| compound | method | remark | reaction energy (each species adsorbed separately) [eV] |
|---|---|---|---|
| reaction Ti(CH3)2Cp2* → Ti(cyclo[CCHCHCHCH])(CH3)2(Cp)* + H* on Si/Ti-terminated Ti5Si3(0001) | RPBE//rev-vdW-DF2 | this method puts whole depositions too far uphill; the program warned about an electronic state; an adsorbate's ring lies on the surface, and has nearly left its metal | -0.82 |